Simulation summary

crystal; space group; case; method; remark; result
HgLiTe(100) surface; Pnma, no. 62; thickness t = 15.7 Å; GGA-PBEsol; doubtful: the cells may differ in a second way, such as a distortion that only some of them made, so their differences needn't come from the stated change; "mean NN distance 2.827 Å; vertical distance between the film's topmost and bottommost nuclei 14.95 Å; closest atom–atom distance 2.703 Å"
Hf3Ge2; P4/mbm; (100) surface, 10.8 Å film; GGA-PBE; -; "mean NN distance 2.721 Å; vertical distance between the film's topmost and bottommost nuclei 9.307 Å; closest atom–atom distance 2.636 Å"
zinc-blende GaBi; F-43m; (110) surface, 9.0 Å film; GGA-PBEsol; -; "mean NN distance 2.730 Å; vertical distance between the film's topmost and bottommost nuclei 7.339 Å; closest atom–atom distance 2.720 Å"
tetragonal WSi₂(001) surface; I4/mmm, no. 139; thickness t = 3.9 Å; GGA-PBEsol; -; "mean NN distance 2.514 Å; vertical distance between the film's topmost and bottommost nuclei 2.480 Å; closest atom–atom distance 2.480 Å"
Pb₄SnS₂Se₃(112̄0) surface; R3̄m, no. 166; thickness t = 4.3 Å; GGA-PBE; -; "mean NN distance 2.752 Å; vertical distance between the film's topmost and bottommost nuclei 2.045 Å; closest atom–atom distance 2.731 Å"
delta′-NbN(112̄0) surface; -; thickness t = 7.4 Å; GGA-PBEsol; -; "mean NN distance 2.094 Å; vertical distance between the film's topmost and bottommost nuclei 5.862 Å; closest atom–atom distance 2.011 Å"
TaW; -; (100)-oriented slab, thickness ~10 Å, Nb replacing the outermost Ta atoms; GGA-PBEsol; -; "mean NN distance 2.694 Å; height difference Δz between the highest and lowest atoms 7.940 Å; distance from a substituent to the closest unsubstituted atom of the slab 2.725 Å"
PbHgSe2; R3m; sheet, 1 layer; r²SCAN+D3(BJ); -; "mean NN distance 2.703 Å; height difference Δz between the highest and lowest atoms 5.159 Å; unit-cell parameter a 4.291 Å"
Sn₃Si₂CGe₄(100) surface; Imm2, no. 44; thickness t = 6.0 Å; GGA-PBEsol; -; "mean NN distance 2.278 Å; vertical distance between the film's topmost and bottommost nuclei 5.044 Å; closest atom–atom distance 1.783 Å"
ZnTe(110) surface; -; thickness t = 8.6 Å; GGA-PBEsol; -; "mean NN distance 2.588 Å; vertical distance between the film's topmost and bottommost nuclei 6.906 Å; closest atom–atom distance 2.580 Å"
HfSnS₂Se₂; Cm, no. 8; ultrathin sheet, N = 2 layers; PBE+D3(BJ); -; "mean NN distance 2.581 Å; height difference Δz between the highest and lowest atoms 9.121 Å; avg. interlayer spacing 6.014 Å"
CdCoCl₄; C2/m, no. 12; ultrathin sheet, N = 2 layers; rev-vdW-DF2; -; "mean NN distance 2.479 Å; height difference Δz between the highest and lowest atoms 8.598 Å; avg. interlayer spacing 5.761 Å"
WZ AlAs(101̄0) surface; -; thickness t = 3.5 Å; GGA-PBE; -; "mean NN distance 2.424 Å; vertical distance between the film's topmost and bottommost nuclei 1.764 Å; closest atom–atom distance 2.424 Å"
Si₂CGe(112̄0) surface; R3m, no. 160; thickness t = 6.8 Å; GGA-PBEsol; -; "mean NN distance 2.053 Å; vertical distance between the film's topmost and bottommost nuclei 6.857 Å; closest atom–atom distance 1.795 Å"
YB12; Fm-3m; (001) surface, 11.2 Å film; GGA-PBE; -; "mean NN distance 1.766 Å; vertical distance between the film's topmost and bottommost nuclei 9.755 Å; closest atom–atom distance 1.653 Å"
Au3In; Pmmn; (001) surface, 10.2 Å film; DFT-LDA; -; "mean NN distance 2.819 Å; vertical distance between the film's topmost and bottommost nuclei 8.357 Å; closest atom–atom distance 2.805 Å"
orthorhombic ZnGeN₂(010) surface; -; thickness t = 6.5 Å; GGA-PBE; -; "mean NN distance 1.860 Å; vertical distance between the film's topmost and bottommost nuclei 5.261 Å; closest atom–atom distance 1.776 Å"
Ag₃Sn; -; (100)-oriented slab, thickness ~7 Å, Ni replacing the outermost Ag atoms; GGA-PBEsol; -; "mean NN distance 2.598 Å; height difference Δz between the highest and lowest atoms 4.635 Å; distance from a substituent to the closest unsubstituted atom of the slab 2.492 Å"
LaPtGe(110) surface; I4₁md, no. 109; thickness t = 6.0 Å; GGA-PBEsol; -; "mean NN distance 2.612 Å; vertical distance between the film's topmost and bottommost nuclei 4.458 Å; closest atom–atom distance 2.427 Å"
HfZr₂N₃(101̄0) surface; P3̄m1, no. 164; thickness t = 5.5 Å; GGA-PBEsol; -; "mean NN distance 2.073 Å; vertical distance between the film's topmost and bottommost nuclei 4.225 Å; closest atom–atom distance 2.023 Å"
LiGaCl₄; C2/m, no. 12; ultrathin sheet, 1 monolayer; PBE+D3(BJ); -; "mean NN distance 2.385 Å; height difference Δz between the highest and lowest atoms 2.801 Å; unit-cell parameter a 3.557 Å; length of lattice vector b 6.128 Å"
PbSiO4; Pmn21; (100) surface, 4.5 Å film; DFT-LDA; -; "mean NN distance 1.819 Å; vertical distance between the film's topmost and bottommost nuclei 4.875 Å; closest atom–atom distance 1.552 Å"
SrAu₂As₂(100) surface; P4/nmm, no. 129; thickness t = 9.0 Å; GGA-PBEsol; -; "mean NN distance 2.724 Å; vertical distance between the film's topmost and bottommost nuclei 7.349 Å; closest atom–atom distance 2.576 Å"
AlBAs2; C2/m; (110) surface, 7.0 Å film; GGA-PBE; -; "mean NN distance 2.070 Å; vertical distance between the film's topmost and bottommost nuclei 6.309 Å; closest atom–atom distance 1.946 Å"